Calculated properties

We ran r²SCAN+D3(BJ) on S1 Sb2 Te2 in P2/m, no. 10 and found that its shear modulus (Hill average) is 16.79 GPa, its Young's modulus (Hill average) is 42.16 GPa, its highest zone-centre vibration of the computed cell is 232.8 cm⁻¹ and its Poisson's ratio (Hill average) is 0.256.
We ran DFT-r2SCAN on a neutral palladium vacancy in Pd-Ni compound Pd4Ni5 in I4/mmm, no. 139 (in the nickel-rich limit, using a cell of 27 atoms) (remark: doubtful: it includes the strain energy of another functional's geometry) and found that its formation energy is 1.23 eV.
When Y4RuCu2Zn in R-3m is calculated with DFT-PBEsol, the volume is 20.2 Å³ per atom.
When magnesium nickel bromide (Mg2NiBr6) in C2/m, no. 12 is calculated with TASK, the largest spin moment on one atom is 1.565 μB.
When a nickel atom occupying a platinum lattice site (site 3 of 4) in Fe-Pt-Au compound Fe2Pt9Au in P4/mmm, no. 123 (substituted fraction x = 1/36) is calculated with DFT-PBEsol, the density of states within about 0.4 eV of the Fermi level is 0.938 states/eV per atom, the spin polarisation near the Fermi level is -23.38 %, the net spin moment of the cell is 35.63 μB and the largest spin moment on one atom is 3.257 μB.
We ran PET-OMat-S (machine-learned potential) on Re substituting for Pt in L12 PtNi3 in Pm-3m (1 in 8) and found that its substitution energy is 0.45 eV.
When Ge1 S1 Y1(101) surface in P4/nmm, no. 129 (slab thickness = 17.2 Å) is calculated with PET-OMat-S (machine-learned potential), the surface energy is 0.81 J/m².
When the (001) surface of LaSeO3F in P21/m (13.4 Å film) is calculated with r²SCAN+D3(BJ)-ATM, the surface energy is 0.66 J/m².
When cesium silver phosphide (Cs3Ag3P2) in R-3m, no. 166 is calculated with DFT-PBEsol, the bulk modulus is 24 GPa.
We ran MACE-MPA-0 (machine-learned potential) on the Nb-Co-Al compound Nb2CoAl3 in P63/mmc, no. 194 and found that its bulk modulus is 160 GPa.
We ran DFT-PBEsol on a slab cut parallel to the (100) plane of Cl1 Ni1 O3 Sr2 (thickness ≈ 8 Å, V substituted for the outermost Ni) and found that its electron affinity is 3.21 eV.
When a (010) slab of scandium gallium nitride (Sc3GaN4) in C2/m, no. 12 (slab thickness = 4.7 Å) is calculated with DFT-HSE06, the calculated smallest direct gap is 1.478 eV.
We ran HSE12s on the Tm-Zn-Sn compound TmZnSn2 in P4/nmm, no. 129 and found that its calculated band gap is 0.00 eV.
When a neutral gallium antisite on the thallium site (site 1 of 2) in yttrium thallium gallium iodide (YTl2GaI6) in R3, no. 146 (cell size N_atoms = 30) is calculated with DFT-PBEsol, the calculated widest gap near the Fermi level is 2.257 eV and the calculated gap between filled and empty levels is 2.257 eV.
When Ac1 H1 O2(100) surface in P21, no. 4 (slab thickness = 4.2 Å) is calculated with DFT-HSE06, the calculated band gap is 4.21 eV.
When copper iron sulfide (CuFe2S3) in Pnma, no. 62 is calculated with DFT-r2SCAN, the volume is 15.3 Å³ per atom.
When a chlorine atom occupying an oxygen lattice site (6-fold site) in low-temperature orthorhombic La2CuO4 (substituted fraction x = 1/16) is calculated with r²SCAN+D3(BJ), the substitution energy is 3.04 eV.
We ran DFT-PBEsol on a gallium atom occupying a cadmium lattice site in As1 Bi1 Cd2 Cs2 in P4mm, no. 99 (substituted fraction x = 1/8) and found that its density of states within about 0.4 eV of the Fermi level is 0.112 states/eV per atom.
When a neutral gallium vacancy (next to 7 Rh and 1 Ru) in Ru-Rh-Ga compound RuRh2Ga3 in P-3m1, no. 164 (cell size N_atoms = 36) is calculated with r²SCAN+D3(BJ) (remark: doubtful), the density of states within about 0.4 eV of the Fermi level is 0.320 states/eV per atom.
When AlInGaTe3 in C2/m is calculated with PET-OMat-S (machine-learned potential), the elastic Debye temperature is 205.8 K.
We ran DFT-HSE06 on an aluminum atom occupying a tin lattice site in Rh-Sn compound RhSn2 in Fm-3m, no. 225 (substituted fraction x = 1/16) and found that its density of states within about 0.4 eV of the Fermi level is 0.342 states/eV per atom.
When the Ca-Ir-Zn compound Ca3Ir2Zn3 in Cmcm, no. 63 is calculated with DFT-PBEsol, the lowest optical phonon at the zone centre (negative if imaginary) is 32.10 cm⁻¹.
We ran DFT-HSE06 on a (10-11) slab of Mg-Cu-Zn compound MgCu2Zn4 in R-3m, no. 166 (slab thickness = 10.8 Å) and found that its calculated band gap is 0.00 eV.
We ran DD-r²SCANH on reidite (ZrSiO4) in I41/a and found that its calculated widest gap near the Fermi level is 6.825 eV and its calculated gap between filled and empty levels is 6.825 eV. When ZrSiO4 (body-centred tetragonal, I41/amd) is measured, the band gap is 6.5 eV (approximate).